DFT results

## CsCuS in Cmcm, +1.2% strain applied along the [010] axis
PET-OMat-S (machine-learned potential) results
volume: 34.6 Å³/atom

## antimony trifluoride (SbF3) in Cmcm
HSE06+D3 results
remark: without LO-TO splitting
top optical phonon: 525 cm-1

## Na2HgSnSe4 in I-4
rev-vdW-DF2 results
mean electron mass: 0.18 m_e

## Sr6SnO8 in Fm-3m
DD-PBE0+SOC results
theoretical band gap: 5.14 eV

## YInF6 in Fm-3m
HSE results
mean electron mass: 0.64 m_e

## BaPd2 in P6/mmm
r²SCAN results
bulk modulus: 60 GPa

## ordered In0.75Ga0.25N in I-42m
HSE results
remark: doubtful: it includes the strain energy of another functional's geometry
energy of formation: -0.05 eV/atom

## MgMnPt2 in Pmmm, at 1.5 GPa
PBEsol+SOC results
density of states within about 0.4 eV of the Fermi level: 0.388 states/eV per atom
largest spin moment on one atom: 3.798 μB
largest orbital moment on one atom, in size: 0.030 μB

## Hg4Zn2S3Se3 in P3m1, under biaxial strain of -2.25% in the (0001) plane, other dimensions fixed
Stillinger-Weber (force field) results
remark: without LO-TO splitting
top optical phonon: 436 cm-1

## Hf2InN in R-3m
MACE-MPA-0 (machine-learned potential) results
energy of formation: -1.03 eV/atom

## ZrIrP in F-43m
GGA-PBEsol results
lowest optical phonon at the zone centre (negative if imaginary): 205.6 cm⁻¹
birefringence (extraordinary less ordinary index): 0.000

## La2PtCu in Amm2
GGA-PBEsol results
density of states within about 0.2 eV of the Fermi level: 0.950 states/eV per atom
mean Fermi velocity: 3.481 10⁵ m/s

## ordered Si0.5Ge0.375Sn0.125 in P3m1
MACE-MPA-0 (machine-learned potential) results
energy of formation: 0.07 eV/atom

## Nb4Mo3Pt in Pmmm
MACE-MPA-0 (machine-learned potential) results
shear modulus (Hill average): 79.73 GPa
Young's modulus (Hill average): 215.1 GPa
Poisson's ratio (Hill average): 0.349
longitudinal speed of sound in a polycrystal: 5.718 km/s
transverse speed of sound in a polycrystal: 2.755 km/s
elastic Debye temperature: 359.4 K

## Sc3NiGa2Al3 in P-62m
N12 results
theoretical band gap: 0.00 eV

## ordered Si0.4Ge0.6 in R3m
HSE results
theoretical smallest direct gap: 1.358 eV

## ordered In0.5Al0.5Bi in Pmmn
DFT-LDA results
lowest optical phonon at the zone centre (negative if imaginary): 13.55 cm⁻¹

## quaternary Heusler MnCoNiSn
r²SCAN results
lattice constant a: 6.038 Å
density: 8.791 g/cm³
mean distance to the nearest neighbour: 2.614 Å

## ScInTe3 in Cmc21
r2SCAN+D3(BJ) results
energy of formation: -0.93 eV/atom

## InGa2AlAsSb3 in Cm
GGA-PBEsol results
volume: 28.5 Å³/atom

## Co4Mn3Fe in Im-3m
HSE results
volume: 13.1 Å³/atom

## Sc4AsP2Te in Cmmm
SG4 results
density of states within about 0.2 eV of the Fermi level: 0.249 states/eV per atom

## rubidium hafnium chloride (Rb2HfCl6) in P-3m1, lattice fixed to that of Rb2TiCl6
r²SCAN results
static permittivity: 7.2

## MgSc2Ir in P4/mmm
HSE results
lowest optical phonon at the zone centre (negative if imaginary): 112.9 cm⁻¹

## Ca3La2 in R-3m, 6 GPa
PET-OMat-S (machine-learned potential) results
remark: without LO-TO splitting
top optical phonon: 201 cm-1

## ordered In0.25Al0.75Sb in P3m1, +1% (11-20) biaxial strain
r²SCAN results
energy relative to the unstrained cell: 2.084 meV/atom
mean in-plane stress, positive in tension: 1.075 GPa

## CsRbCaCl2Br2 in I4mm
GGA-PBEsol results
longitudinal speed of sound in a polycrystal: 3.006 km/s
transverse speed of sound in a polycrystal: 1.609 km/s
elastic Debye temperature: 163.0 K

## LiRuAs in P-62m
r²SCAN results
volume: 14.2 Å³/atom

## zinc-blende GaSb in F-43m, +3% biaxial strain in the (110) plane
GGA-PBEsol results
energy relative to the unstrained cell: 16.71 meV/atom
mean in-plane stress, positive in tension: 3.043 GPa

## LiThNSe in R-3m, +4.5% shear strain between [11-20] and [1-100]
PBE0-1/3 results
lowest optical phonon at the zone centre (negative if imaginary): 85.03 cm⁻¹

## CGe3 in P-4m2
GFN1-xTB (tight binding) results
volume: 18.3 Å³/atom

## Ca2ThTe4 in Cmmm
r²SCAN results
volume: 37.3 Å³/atom